Calculated properties

[LDA] monoclinic osmium cobalt antimonide (OsCoSb4) (space group P2/m), +1% biaxial strain parallel to (001): lattice constant a = 5.799 Å, cell parameter along the b axis = 3.275 Å, lattice parameter c = 6.462 Å, crystallographic density D_x = 9.963 g/cc, mean nearest-neighbour distance = 2.531 Å, shortest Sb–neighbor distance in the first coordination shell = 2.496 Å
[r2SCAN+rVV10] CoNi2Al (space group R-3m): mean density of states in a window of roughly ±0.2 eV centred on E_F = 0.809 states/eV per atom, average v_F = 3.329 10⁵ m/s, electron spin polarization in an energy window around E_F = -57.89 %, maximum site-projected spin moment = 2.019 μ_B
[PBE] ZrSi2N4 (space group Pm), -3.6% uniaxial strain along [010], other dimensions held: E_strain = 18.53 meV per atom, σ_uniaxial (tensile > 0) = -13.78 GPa
[PBE+D3(BJ)] InGa3Se2S2 (space group P3m1), at 6 GPa: V/N = 21.3 Å3/atom
[PBE] rhombohedral scandium indium gallium oxide (ScIn2GaO6) (space group R3), -1.5% biaxial strain parallel to (0001): calculated min. direct gap = 2.381 eV
[LDA] tetragonal In2PAs (space group P-4m2), -0.8% biaxial strain parallel to (110): E_strain = 0.908 meV per atom, mean biaxial stress (tension positive) = -0.706 GPa
[SevenNet-l3i5 (machine-learned potential)] cubic Fe-Co-Pd compound Fe4Co3Pd (space group Im-3m), [111] axis strained uniaxially by -1.5%: E_strain = 1.763 meV per atom, σ_uniaxial (tensile > 0) = -3.030 GPa
[HSE06] HfSTe, 2D sheet, -0.5% equibiaxial in-plane strain (remark: doubtful: so small a gap may close between the k-points): calculated band-gap energy = 0.07 eV